DFT (PBE) gives orthorhombic RuMo [Amm2] (remark: doubtful: it includes the strain energy of another functional's geometry) a formation energy from the elements of 0.18 eV/atom. PET-OMAD-S (machine-learned potential) predicts that rhombohedral ordered HfS1.75Se0.25 [R3m] has a formation energy from the elements of -1.56 eV/atom. r2SCAN meta-GGA predicts that cubic AlV4Te8 [F-43m] (remark: doubtful: it includes the strain energy of another functional's geometry) has a formation energy from the elements of -0.52 eV/atom. PBE+D3(BJ) predicts that rhombohedral Al4Sn [R-3m] (remark: doubtful: it includes the strain energy of another functional's geometry) has a formation energy from the elements of 0.15 eV/atom. PBE+U predicts that monoclinic Fe3MgSi2O8 [C2/m] has a formation energy from the elements of -2.47 eV/atom. MACE-MPA-0 (machine-learned potential) predicts that monoclinic InKP2S7 [C2] has a formation energy from the elements of -0.52 eV/atom. PBE+U predicts that K3VF7 [P4/mbm] has a formation energy from the elements of -3.12 eV/atom. optB88-vdW predicts that hexagonal Ba3Si [P63/mcm] (remark: doubtful: it includes the strain energy of another functional's geometry) has a formation energy from the elements of -0.09 eV/atom. r2SCAN meta-GGA gives trigonal AlLaO3 [P3m1] (remark: doubtful: it includes the strain energy of another functional's geometry) a formation energy from the elements of -2.95 eV/atom. In the lab, AlLaO3 (perovskite, R-3c) shows a formation enthalpy of -1801.6 kJ/mol (298 K). r2SCAN meta-GGA predicts that trigonal ordered In0.5Ga0.5Sb [P3m1] (remark: doubtful: it includes the strain energy of another functional's geometry) has a formation energy from the elements of -0.20 eV/atom. rev-vdW-DF2 predicts that monoclinic MnPTe3 [C2/m] has a formation energy from the elements of 0.00 eV/atom. r2SCAN meta-GGA gives orthorhombic Nb2Cr2ZrN5 [Imm2] (remark: not the ground state; doubtful: it includes the strain energy of another functional's geometry) a formation energy from the elements of -1.13 eV/atom. PET-MAD-S 1.6+D3(BJ) (machine-learned potential) predicts that a 2D sheet of ordered Sc2Se0.5S2.5 has a formation energy from the elements of -1.99 eV/atom. rev-vdW-DF2 gives monoclinic AlB4N3P2 [Cm] a formation energy from the elements of -0.53 eV/atom. DFT (PBEsol) predicts that orthorhombic In4PAsSb2 [Pmm2] has a formation energy from the elements of -0.11 eV/atom. DFT-LDA gives orthorhombic Co3Pd [Cmmm] (remark: doubtful: it includes the strain energy of another functional's geometry) a formation energy from the elements of 0.14 eV/atom. r2SCAN meta-GGA gives trigonal W2Ta2Se5Te3 [P3m1] (remark: doubtful: it includes the strain energy of another functional's geometry) a formation energy from the elements of -0.49 eV/atom. PET-OMat-S (machine-learned potential) gives Mn5Co4Pd [P4/mmm] a formation energy from the elements of -0.07 eV/atom. DFT-LDA gives Sn5S2Se3 [R-3m] a formation energy from the elements of -0.56 eV/atom. r2SCAN meta-GGA gives orthorhombic Re3B [Cmcm] (remark: doubtful: it includes the strain energy of another functional's geometry) a formation energy from the elements of -0.21 eV/atom. DFT-LDA predicts that cubic AgRbF3 [Pm-3m] has a formation energy from the elements of -2.03 eV/atom. PBE+D3(BJ) predicts that monoclinic ordered Bi2S1.5Te1.5 [C2/m] has a formation energy from the elements of -0.30 eV/atom. PET-OMat-S (machine-learned potential) gives tetragonal In2LiAgPt4 [P4/mmm] a formation energy from the elements of -0.45 eV/atom. r2SCAN+rVV10 gives trigonal Hf3Se5Te [P3m1] (remark: doubtful: it includes the strain energy of another functional's geometry) a formation energy from the elements of -1.45 eV/atom. PBE+D3(BJ) gives orthorhombic ordered WS1.5Se0.5 [Pmm2] a formation energy from the elements of -0.86 eV/atom. DFT (PBEsol) predicts that trigonal TiSiC2 [P3m1] has a formation energy from the elements of -0.12 eV/atom. DFT (PBE) gives orthorhombic MnMgSSe [Pmm2] (remark: not the ground state) a formation energy from the elements of -0.91 eV/atom. r2SCAN meta-GGA gives tetragonal AlRuLa2O6 [P4/mmm] a formation energy from the elements of -2.99 eV/atom. DFT (PBEsol) gives SnHfSi2O8 [Imm2] a formation energy from the elements of -2.62 eV/atom. r2SCAN meta-GGA predicts that tetragonal SnRuSr2O6 [I4/m] (remark: not the ground state; doubtful: it includes the strain energy of another functional's geometry) has a formation energy from the elements of -2.26 eV/atom. DFT-LDA gives rhombohedral Ga4NAsSb2 [R3m] a formation energy from the elements of 0.02 eV/atom. DFT-LDA gives monoclinic AlGaO3 [Cm] a formation energy from the elements of -2.85 eV/atom.